Simulation summary

Task: estimate the r²SCAN result for a Zn atom (bonded to 4 O and 1 H; to 5 O without the defect; 2.03 Å from the defect) at an O vacancy holding one H (charge +1; as H on metal; the missing O was bonded to 2 In, 1 Ga and 1 Zn; nearest metals Zn at 2.1 Å, Ga at 2.2 Å, In at 2.6 Å, In at 2.7 Å and Ga at 3.3 Å) in InGaZnO<sub>4</sub> (amorphous, low density, 4.75 g/cm³) (remark: such values missed their lab check; a learned potential made the glass).
Answer: ⁶⁷Zn NQCC (C_Q) -14.9 MHz and asymmetry parameter of the nuclear quadrupole interaction 0.76